## wurtzite CdSe, native Cd interstitial (Cd_{i})
r²SCAN+rVV10 with HSE06 band edges results
remark: further charges may be stable
emission FWHM at room temperature for hole capture in charge state +1: 0.36 eV

## monoclinic ordered Ga0.75Al0.25N (#6), Co at the Ga position (Co_{Ga}), Wyckoff site 1b, x = 0.0, y = 0.5, z = 0.5
r²SCAN with HSE06 band edges results
emission FWHM at room temperature for hole capture in charge state -1: 0.44 eV

## tetragonal SrHfO3 (#140), Li at the Sr position (Li_{Sr})
r²SCAN with HSE06 band edges results
remark: The perfect crystal gains by a distortion that a defect or a carrier set off in another calculation, so it is probably unstable at 0 K, and these numbers are for the undistorted form
luminescence band width at room temperature for capture of an electron by the defect with charge 0: 0.65 eV

## K3NaTh2O6 (C2/c), O vacancy, site 8f at 0.15 0.27 0.65
r²SCAN with HSE06 band edges results
remark: further charges may be stable
luminescence band width at room temperature for capture of an electron by the defect with charge +2: 0.54 eV

## tetragonal Sr4SbAsO (#107), Sb vacancy (V_{Sb})
r²SCAN+rVV10 with HSE06 band edges results
luminescence band width at room temperature for capture of an electron by the defect with charge +2: 0.30 eV

## tetragonal ordered Mg0.5Zn0.5Se (#115), Fe at the Mg position (Fe_{Mg})
r²SCAN+rVV10 with HSE06 band edges results
luminescence band width at room temperature for capture of an electron by the defect with charge +1: 0.29 eV

## Ca3Al2Si3O12 (Ia-3d), Li on Ca's site
r²SCAN with HSE06 band edges results
remark: further charges may be stable
luminescence band width at room temperature for capture of an electron by the defect with charge 0: 0.81 eV

## rhombohedral BaMg3(CO3)4 (#155), Ni at the Mg position (Ni_{Mg})
r²SCAN with HSE06 band edges results
remark: further charges may be stable
emission FWHM at room temperature for hole capture in charge state -1: 0.80 eV